Computed values

ZrMoN2 (space group P4/mmm, #123) / revPBE / calculated band gap 0.00 eV